iron orthovanadate in Cmmm | DFT (LDA) | formation energy -2.23 eV per atom [measured: FeVO4 (P-1): formation enthalpy = -277.72 kcal/mol, or -2.0072 eV/atom (298 K)]
Ge1 Si3 Sn2 in Cm | MACE-MPA-0 (machine-learned potential) | formation energy 0.11 eV per atom
Ba1 O6 Pb1 Zr2 in Pmm2 | RPBE (remark: doubtful: it includes the strain energy of another functional's geometry) | formation energy -2.89 eV per atom
Ge4 S1 Se1 Te2 in Pm | rev-vdW-DF2 | formation energy -0.17 eV per atom